Simulation summary

Crystal & Space group & Theory & Result \\
\hline
Ti$_3$NbSn$_2$C$_2$ & P3m1 & r²SCAN & Ti 3d contribution to N(E$_F$) in states per eV per Ti atom 0.77; Nb 4d contribution to N(E$_F$) in states per eV per Nb atom 0.95; Sn 5s contribution to N(E$_F$) in states per eV per Sn atom 0.029; Sn 5p contribution to N(E$_F$) in states per eV per Sn atom 0.21; C 2p contribution to N(E$_F$) in states per eV per C atom 0.057 \\
PuVCl$_6$ & C2/m & r2SCAN+U+rVV10 & Pu 6d contribution to N(E$_F$) in states per eV per Pu atom 0.024; Pu 5f contribution to N(E$_F$) in states per eV per Pu atom 2.68; V 3d contribution to N(E$_F$) in states per eV per V atom 1.33; Cl 3p contribution to N(E$_F$) in states per eV per Cl atom 0.043 \\
SrPt2Zn9 & I41/amd & r²SCAN & Sr 4d contribution to N(E$_F$) in states per eV per Sr atom 1.02; Pt 5d contribution to N(E$_F$) in states per eV per Pt atom 0.31; Zn 3d contribution to N(E$_F$) in states per eV per Zn atom 0.010 \\
Y$_4$PdAl$_3$ & P4/mmm & r²SCAN & Y 4d contribution to N(E$_F$) in states per eV per Y atom 0.39; Pd 4d contribution to N(E$_F$) in states per eV per Pd atom 0.15; Al 3p contribution to N(E$_F$) in states per eV per Al atom 0.20 \\
TiNi$_5$Al$_4$ & P4/mmm & r²SCAN & Ti 3d contribution to N(E$_F$) in states per eV per Ti atom 1.38; Ni 3d contribution to N(E$_F$) in states per eV per Ni atom 0.57; Al 3p contribution to N(E$_F$) in states per eV per Al atom 0.25 \\
CsUSe$_2$ & R$\bar{3}$m & r2SCAN+rVV10 & U 6d contribution to N(E$_F$) in states per eV per U atom 0.061; U 5f contribution to N(E$_F$) in states per eV per U atom 0.28; Se 4p contribution to N(E$_F$) in states per eV per Se atom 0.022 \\
ScRu$_2$In & Fm$\bar{3}$m & r²SCAN & Sc 3d contribution to N(E$_F$) in states per eV per Sc atom 0.37; Ru 4d contribution to N(E$_F$) in states per eV per Ru atom 1.72; In 5s contribution to N(E$_F$) in states per eV per In atom 0.22; In 5p contribution to N(E$_F$) in states per eV per In atom 0.38 \\
Ba2Zn3In4Sn & P-4m2 & r²SCAN & Ba 5d contribution to N(E$_F$) in states per eV per Ba atom 0.43; Zn 3d contribution to N(E$_F$) in states per eV per Zn atom 0.009; In 5s contribution to N(E$_F$) in states per eV per In atom 0.040; In 5p contribution to N(E$_F$) in states per eV per In atom 0.44; Sn 5s contribution to N(E$_F$) in states per eV per Sn atom 0.061; Sn 5p contribution to N(E$_F$) in states per eV per Sn atom 0.30 \\